Simulation summary

| Compound | Symmetry | Theory | Remark | ω_max(Γ) [cm-1] |
|---|---|---|---|---|
| Ti3Zr2Ge4 | P2_1/c, no. 14 | PET-OMat-S (machine-learned potential) | without LO-TO splitting | 306 |
| YLaO3 | P3m1, no. 156 | MACE-MPA-0 (machine-learned potential) | without LO-TO splitting | 457 |
| Cs2TeCl4I2 | I4/m, no. 87 | r²SCAN | without LO-TO splitting | 262 |
| AlIn5P4Sb2 | P3m1, no. 156 | SevenNet-l3i5 (machine-learned potential) | without LO-TO splitting | 408 |